First-principles data

Crystal & Symmetry & System & Theory & Remark & Result \\
\hline
amorphous In-Ga-Zn oxide (In:Ga:Zn = 5:1:6) & - & O atom (bonded to 2 In and 2 Zn; 3.53 Å from the defect) at an O vacancy holding two H (charge +2; as one H on metal and a hydroxyl; the missing O was bonded to 4 Zn; nearest metals Zn at 1.9 Å, Zn at 1.9 Å, Zn at 2.0 Å, Zn at 2.0 Å and Ga at 3.6 Å) & LAK on r2SCAN geometries & such values missed their lab check; a learned potential made the glass & ¹⁷O C_Q -1.69 MHz \\
fluorine-passivated Si(111) surface with one F per outermost Si atom & - & B atom (in BCl2; bonded to 2 Cl, and to F of the surface) of reacted BCl3 (split into BCl2F (with F from the slab, with no bond to the surface) and Cl (on Si)), surface concentration Γ = 0.87 nm⁻² & PBEsol ΔSCF on r2SCAN+rVV10 geometries & not checked against measurements; an idealized termination; other products may be lower & XPS chemical shift of B 1s vs. B bonded to 3 Cl in BCl₃(g) -0.17 eV \\
initially unpassivated In₀.₅Ga₀.₅As(110) with chlorine adsorbed to an areal density of 5.5 atoms/nm² & - & removal of one surface atom as GaCl3(g), lateral cell area of 1.46 nm² & RPBE//r2SCAN+rVV10 & not checked against measurements; a rebuilt layer, which a real surface needn't reach; an upper bound; the alloy is an ordered stand-in & ΔE_removal at the most favorable site found, with any ligands drawn from the surface 1.00 eV \\
hafnium zirconate & Pc & H interstitial next to a Sc atom occupying a Hf lattice site, polar orthorhombic phase, Hf and Zr in alternate (001) planes, charge 0, atom: O with 1 H at 0.97 Å, 1 Sc at 2.17 Å, 1 Hf at 2.24 Å and 1 Zr at 2.31 Å, 1.0 Å from the defect & HSE06 ΔSCF on r2SCAN geometries & such values missed their lab check & O 1s XPS chemical shift vs. the equivalent site in the defect-free crystal 2.15 eV; O 1s binding energy minus its site-averaged value in the defect-free lattice 1.91 eV \\
near-interface N vacancy complexed with 2 H atoms at Al₂O₃/GaN(0001) & - & d = 6.2 Å into GaN, interface 2: N-polar GaN(0001̄)/Al₂O₃ & r2SCAN & one site in one model; one charge is only metastable; the same calculation in HSE06 missed its lab check & energy of the +2/+1 transition level relative to the valence-band edge of GaN -0.58 eV; energy of the +1/0 transition level relative to the valence-band edge of GaN 2.72 eV; energy of the +1/-1 transition level relative to the valence-band edge of GaN 2.59 eV; energy of the 0/-1 transition level relative to the valence-band edge of GaN 2.46 eV \\
In₂O₃ in the amorphous state & - & In atom (bonded to 5 O; 2.74 Å from the defect) at interstitial H (charge -1; as a hydroxyl; nearest metals In at 2.3 Å, In at 2.7 Å, In at 2.7 Å, In at 2.8 Å and In at 3.1 Å) & r2SCAN & such values missed their lab check, which had only other elements; a learned potential made the glass; it may ionize in a larger cell; metals trap two of the electrons, and in HSE06 such forms are almost never as stable as charge +1; includes a lasting rearrangement of the glass & ¹¹⁵In quadrupole coupling C_Q (eQV_zz/h) 172 MHz; electric field gradient asymmetry parameter 0.88 \\
cubic scandium sesquioxide & Ia3̄ & N atom occupying an O lattice site next to a Mg atom occupying a Sc lattice site, q = 0, 6-fold coordinated Sc site, host Sc–O bond lengths 2.08–2.16 Å & r2SCAN & - & q_Bader(Sc) for one atom 4.5 Å from the defect center 2.07 e; q_Bader(Sc) for one atom 5.6 Å from the defect center 2.06 e \\
BH₃ coadsorbed with acac on Ru(101̄5) (acac preadsorbed at 1.8 nm⁻²) & - & 1.69 nm² cell, acac: acetylacetonate & rev-vdW-DF2 & - & smallest bond length between B of the adsorbate and Ru of the surface 2.18 angstrom; smallest bond length between H of the adsorbate and Ru of the surface 1.91 angstrom; maximum B-H bond length within the adsorbate 1.30 angstrom \\
A-type lanthanum sesquioxide & - & Ti atom occupying a La lattice site, total magnetic moment 1 μB for q = 0 and 0 μB for q = -1, metastable configuration at q = 0 & r2SCAN & the spin is unsure; one vibration describes it poorly; from an extrapolated curve; such values missed their lab check & S_HR in charge state -1, from the geometry of charge state 0 50 \\
wurtzite BeO doped with 25% Mg on the cation sites & - & cell relaxed to zero stress, single Be₃₆Mg₁₂O₄₈ SQS, all units switched together via the layered hexagonal phase & r2SCAN & not checked against measurements & energy barrier for polarization reversal 228.8 meV per formula unit; relative energy of the reversed state (initial state = 0, dopants not redistributed) 7.2 meV per formula unit \\
magnesium aluminium oxide spinel & Fd3̄m & Ni atom occupying an Al lattice site & HSE06 & a charge may not be stable; a further charge may be stable; this method missed its lab check & minimum stable charge state -2 e \\
a-GaZnO (Ga:Zn = 1:1) & - & Ga atom (bonded to 4 O; 3.18 Å from the defect) at an O vacancy holding one H (charge -1; as H on metal; the missing O was bonded to 1 Ga and 3 Zn; nearest metals Zn at 1.7 Å, Zn at 1.9 Å, Ga at 2.2 Å, Zn at 2.6 Å and Ga at 3.2 Å) & HSE06 on r2SCAN geometries & such values missed their lab check; a learned potential made the glass; metals trap two of the electrons & nuclear quadrupole coupling constant C_Q of ⁷¹Ga 8.3 MHz \\
antipolar orthorhombic (Pbca) Hf0.75Zr0.25O2 with Ba on 3.12% of the cation sites and compensating vacancies on 1.56% of the O sites & - & stress-free, one quasi-random Hf23Zr8BaO63 cell & PBEsol & not checked against measurements & energy relative to the polar o-phase (Pca2_1) -16.9 meV per formula unit \\
h-boron nitride & - & antisite B on the N sublattice, spin state with total moment 1 μB for defect charge +1 and 0 μB for defect charge 0 & HSE06 & - & mass-weighted lattice relaxation ΔQ between the +1 and 0 charge states 9.62 amu^½ Å; maximum atomic displacement between charge states +1 and 0 0.90 angstrom \\
amorphous SiO₂ slab bearing 4.1 OH per square nanometer of surface & - & band of the C-C stretch of CH3 bonded to C (mixed with the N-C stretch of CH2 bonded to C and N; the lower in wavenumber of 2 such; one mode per cell) at the reacting site before the step O-H* + (O)2Hf(NEtMe)2* → (O)3Hf(NEtMe)* + HNEtMe (earlier: Hf(NEtMe)4 binds at O-H and loses NEtMe as HNEtMe, then the grafted group loses NEtMe as HNEtMe to another O-H), lateral cell size 1.5 nm² & PBEsol & such values missed their lab check in r2SCAN+rVV10; one small patch, and a learned potential made the glass & harmonic vibrational frequency 884 1/cm \\
HF-dosed fluorinated α-Al₂O₃(0001), 15.3 bridging F/nm² before dosing and 5.8 HF/nm² adsorbed & - & lateral cell area of 1.37 nm² & r2SCAN+rVV10 & a rebuilt layer, which a real surface needn't reach; from a provisional projection & pre-modification mean ICOHP of the back bonds to O that survive, at surface Al that becomes bonded to 1 added F -4.61 eV; mean ICOHP of the intact Al–O back bonds after modification, for surface Al bonded to 1 added F -4.81 eV \\
Ga₇AlAs₈ & F4̄3m & B interstitial, alloy with an ordered atomic arrangement & r2SCAN with HSE06 band edges & a lower state may be missing; such peaks were too low in GaN & peak emission energy E_em for hole capture at charge -1 (if radiative) 0.77 eV \\
Mo(211) slab, initially bare, with S surface coverage of 1.0 atoms per square nanometre & - & reaction 1/2 S2(g) → S(surface), lateral cell area of 0.97 nm² & rev-vdW-DF2//r2SCAN+rVV10 & r2SCAN+rVV10 missed its lab check; r2SCAN+rVV10's magnetism here may be an artefact & cumulative average reaction energy up to this coverage, starting from zero -3.53 eV \\
monoclinic zirconium(IV) oxide & P2₁/c & N atom occupying an O lattice site next to a La atom occupying a Zr lattice site, defect charge 0, O site with CN = 4, C1 point symmetry & r2SCAN & - & bond length r(N–O) in the defect centre 1.512 angstrom; total spin moment m_spin 0 μB \\
insertion reaction RuF₅ + SiF₂ → Ru(SiF₃)F₄ in the gas phase & - & - & ωB97X-D3(BJ) & a species has a lower, rearranged form & entropy change of the reaction at 298 K and 1 bar -166.2 J/(mol K); ZPE contribution to the enthalpy of reaction 8.4 kJ/mol \\
bimolecular gas-phase exchange HfH₂I₂ + AlH₃ → HfH₃I + AlH₂I & - & - & collision-limit rate theory on PW6B95-D3(BJ)//ωB97X-D3(BJ) & not checked against measurements; no saddle was found, and the real rate may be far lower; the pair may be trapped as a complex & upper bound on log10(k_∞/cm³ molecule⁻¹ s⁻¹) at 100 °C -16.3; upper bound on log10(k_∞/cm³ molecule⁻¹ s⁻¹) at 200 °C -14.7; upper bound on log10(k_∞/cm³ molecule⁻¹ s⁻¹) at 300 °C -13.6; upper bound on log10(k_∞/cm³ molecule⁻¹ s⁻¹) at 400 °C -12.8 \\
m-hafnium(IV) oxide & - & Tc atom occupying a Hf lattice site, charge state -2, total spin 1/2, approximate point group C1 & HSE06 & - & summed spin population Σρ(Hf) 0.00 electrons; summed spin population Σρ(O) 0.13 electrons; summed spin population Σρ(Tc) 0.88 electrons \\
a-InGaZnO (In:Ga:Zn = 2:1:1) & - & O atom (neighbours Ga at 1.83 Å (which has 4 O), Zn at 2.04 Å (4 O), In at 2.13 Å (5 O), Zn at 2.32 Å (4 O); 2.01 Å from the defect) at an O vacancy (charge +2; the missing O was bonded to 1 In, 1 Ga and 2 Zn; nearest metals Zn at 1.9 Å, In at 2.4 Å, Zn at 2.8 Å, Ga at 2.8 Å and Ga at 3.6 Å), broadening of 1 eV, energy axis shifted so the ZnO peak matches experiment & r2SCAN with a full core hole & not checked against measurements; a learned potential made the glass; includes a lasting rearrangement of the glass & maximum cross section σ_max of the sole O K-edge absorption peak 1.25 Mb \\
bare (110) surface of RuAl & - & ordered monolayer of the carboxylic acid C12H24O3 (R-COOH → RCOO* + ½ H2, R = 11-hydroxyundecyl), 3.19 molecules/nm², 2 per cell & r2SCAN+rVV10 on rev-vdW-DF2 geometries & not checked against measurements; r2SCAN+rVV10's magnetism here may be an artefact & reaction energy per molecule relative to the uncoated surface and gas-phase molecules (negative = favorable) -2.26 eV; bare-substrate work function 4.81 eV \\
one iron atom on free-standing monolayer 1H-WSe₂ with oxygen in place of one selenium of the upper face & - & - & rev-vdW-DF2 on r2SCAN+rVV10 geometries & not checked against measurements; assumes that the spin changes freely & activation energy for passing through the sheet from above, starting from the landing site 0.98 eV; penetration barrier from below, relative to the landing site 1.08 eV \\
silicon at the Σ13 (431)[1̄11] symmetric tilt boundary of face-centered cubic Cu & - & one solute per 0.98 nm² of boundary area & PBEsol & only its sign in r2SCAN was checked against measurements & Rice-Wang embrittlement energy per solute atom, signed negative for embrittlers and positive for cohesion enhancers, solute at its lowest-energy site on either fracture surface -0.05 eV \\
6-coordinate surface site on α-AlF₃(011̄2) & - & reaction Al* + 3 F* + Ga(NMe2)3(g) → Al vacancy + AlF2(NMe2)(g) + GaF(NMe2)2(g) at a top Al atom (originally bonded to 6 F), lateral cell area of 1.92 nm² & HSE06-D3(BJ)//r2SCAN+rVV10 & r2SCAN+rVV10 missed its lab check on which materials etch & overall reaction energy per atom removed 5.45 eV \\
a-InGaZnO (In:Ga:Zn = 1:4:1) & - & O atom (bonded to 3 Ga; to 1 In and 2 Ga without the defect; 1.63 Å from the defect) at an O vacancy (charge +2; the missing O was bonded to 3 Ga; nearest metals Ga at 1.7 Å, Ga at 2.3 Å, Ga at 2.3 Å, Ga at 3.4 Å and Ga at 3.6 Å) & LAK on r2SCAN geometries & such values missed their lab check; a learned potential made the glass & ¹⁷O C_Q 5.77 MHz \\
crystalline GaAlAs₂ (P-4m2) with 6.8×10²⁰ cm⁻³ of Si impurities at 6.25% Ga-site occupancy & - & atomically ordered alloy, neutral dopants on a regular lattice, r2SCAN cell of the dopant-free crystal, SOC off & r2SCAN & the same calculation in HSE06 missed its lab check; the band is ill-defined at some k-points; the sampled k-points may miss some valleys & Fermi energy E_F above the valence-band maximum (VBM) 1.829 eV; energy upshift ΔE of the fundamental absorption edge 0.314 eV; electron effective mass from the plasma frequency 0.341 m₀; Drude plasma frequency 1.66 eV \\
rutile tin(IV) oxide & P4₂/mnm & Ni atom occupying a Sn lattice site, uncharged & PBEsol (partly with r2SCAN force constants) + T-matrix & not checked against measurements & lowest frequency of resonant phonon scattering, identified from phase shifts, sharp or broad 4.2 THz \\
Ga₂O₃ in the amorphous state & - & O atom (bonded to 3 Ga; 3.06 Å from the defect) (the higher in coupling of 2 such) at an O vacancy with one H 3.0 Å away (charge -1; as H on metal; the missing O was bonded to 3 Ga; the metals nearest to the vacant site are Ga at 1.5 Å, Ga at 1.8 Å, Ga at 2.3 Å, Ga at 3.2 Å and Ga at 3.5 Å) & LAK on r2SCAN geometries & such values missed their lab check; a learned potential made the glass; metals trap two of the electrons & ¹⁷O C_Q 4.66 MHz \\
InAlP2 (P-4m2) with Be on 6.25% of the Al sites (6.8×10²⁰ cm⁻³) & - & ordered alloy, periodic array of neutral dopants, at the undoped r2SCAN lattice, no spin-orbit coupling & r2SCAN & not checked against measurements & zone-folding-corrected Fermi velocity ratio v_F(doped)/v_F(undoped band) 0.98; retained spectral weight (unfolded band, Fermi surface) 97 %; Be contribution to the band at the Fermi level 0.6 %; wavefunction weight of the undoped band on the replaced atom at k_F 0.3 % \\